DFT results

DFT (LDA) gives SnRhTa4 [I422, no. 97] a density of states within about 0.2 eV of the Fermi energy of 0.820 states/eV per atom.

AM05 predicts that AgCdTi4 [Pmmn, no. 59] (remark: doubtful: it includes the strain energy of another functional's geometry) has a formation energy of -0.08 eV atom⁻¹.